First-principles data

Task: estimate the DFT (PBEsol) result for oxygen interstitial in an asymmetric Σ27 CSL boundary of fcc copper, misorientation angle 35.4°, boundary planes (1 -4 1)/(-11 -4 5) (rank 12 among 91 sites, lowest MLIP energy first, solute density 1.23 nm⁻²) (remark: not checked against measurements; the solute changed the boundary's structure).
Answer: segregation energy from its most stable site in bulk Cu (negative if bound) -1.00 eV

Task: estimate the rev-vdW-DF2//r2SCAN+rVV10 result for the reaction H* + H* → H2(g) (recombinative desorption) at neighbouring atoms of two dimers in one row (Si-H and Si-H) on otherwise clean Si0.25Ge0.75(001)-2×1 (2.51 nm² cell) (remark: not checked against measurements; one random arrangement of the alloy).
Answer: reaction energy (to the separated products) 1.51 eV, reaction energy (to the adsorbed products, before desorption) 1.45 eV and desorption energy of the gaseous product 0.06 eV

Q: What does r2SCAN+rVV10 give for one Pd atom on free-standing monolayer graphene with three missing atoms forming a trivacancy (at its adsorption site) (remark: this method missed its lab check)?
A: The distance from the sheet's mid-plane is 0.01 Å.

Q: What does ωB97M-V/SMD//B3LYP-D4 give for the splitting of the Si–O linkage of Si(NH2)3-OSiH3 (a molecular model of silicon oxynitride) by the OH⁻ anion in aqueous media (3 additional explicit water molecules, 1 M etchant, associative mechanism) (remark: this method missed its lab check)?
A: The Gibbs energy barrier at 25 °C (largest rise from the reactants or any minimum reached first) is 66.7 kJ/mol, the log10 of the Eyring rate per bond in s⁻¹ (25 °C, 1 mol/L of etchant) is 1.1 and the log10 of the second-order Eyring rate constant per bond in L mol⁻¹ s⁻¹ (25 °C, dilute limit) is 1.1.

Task: estimate the RPBE//r2SCAN+rVV10 result for the reaction O-H* + MoOCl4 → O-MoOCl3* + HCl on TiN(111) + 1 ML O (next-layer N sites) + 1/3 ML H (on O) (0.93 nm² supercell) (remark: r2SCAN+rVV10 missed its lab check on barriers; a lower path may exist; includes a rearrangement of the surface).
Answer: activation barrier (from the adsorbed state) 0.87 eV

Q: What does DFT (r2SCAN) give for O vacancy with added H near the amorphous HfO2/amorphous In2O3 interface (6.5 angstroms inside the In2O3 (amorphous) from interface 1) (remark: one site in one model; a lower structure may be missing; the passivant doesn't stay bonded at the defect; a nearby site is lower; a lower state of another sort isn't counted; its depth differs with its charge; not checked against measurements)?
A: The binding energy (positive if bound) relative to interstitial H 4.9 Å into the amorphous In2O3 (Fermi level at the VBM of amorphous In2O3) is -0.10 eV, the binding energy (positive if bound) relative to interstitial H 4.9 Å into the amorphous In2O3 (Fermi level at mid-gap of amorphous In2O3) is -0.10 eV and the binding energy (positive if bound) relative to interstitial H 4.9 Å into the amorphous In2O3 (Fermi level at the CBM of amorphous In2O3) is -0.10 eV.

Q: What does hybrid DFT (HSE06) give for interstitial H near the a-Al2O3/a-In3GaZn2O8 interface (5.8 Å from interface 1 in a-Al2O3, bonded to 1 O for q = +1 and to 2 Al for q = -1) (remark: one site in one model; its depth differs with its charge; this method missed its lab check)?
A: The effective correlation energy U (charge 0) is -3.34 eV.

Task: estimate the r2SCAN+rVV10 result for the etch step (*Si)SiF3 → *SiF + SiF2(g) (SiF2 leaving; once the site has reacted with 2 F2) on Si(110) with a single fluorine atom chemisorbed on each first-layer silicon atom (1.25 nm² surface cell) (remark: this method missed its lab check on desorption; may include the relief of strain in an etched pit).
Answer: reaction energy (to the separated products) 1.32 eV and desorption energy of the gaseous product 0.28 eV